Computed values

formula; case; theory; remark; log₁₀ of the equilibrium fractional surface coverage of the undissociated molecule at 250 °C, reactions excluded
SiOCH, modeled as methylated amorphous SiO2 with 2.8 Si-CH3 and 1.4 OH per nm²; SiH2I2 adsorbed, 1.45 nm² cell, gas at 10 Pa; transition-state theory on HSE06-D3(BJ)//r2SCAN+rVV10; "not checked against measurements; one patch of a glass that a learned potential made; the slab may have a lower form"; -5.8
H/Ru(0001) (θ = 1 ML, fcc hollows); H2 adsorbed, 1.01 nm² cell, gas at 10 Pa; transition-state theory on rev-vdW-DF2//r2SCAN+rVV10; not checked against measurements; -6.4
β-Si3N4(0001) with 6.0 OH and 6.0 NH per nm²; "tetrakis(dimethylamido)hafnium adsorbed on a full inhibitor layer of bis(dimethylamino)dimethylsilane (bound by SiMe2(NMe2)2 + H* → SiC4H12N* + C2H7N; 2.0 per nm²), less one molecule per cell,, 1.50 nm² cell, gas at 10 Pa"; transition-state theory on HSE06-D3(BJ)//r2SCAN+rVV10; "not checked against measurements; the slab has a lower form; with estimated vibrations"; -4.4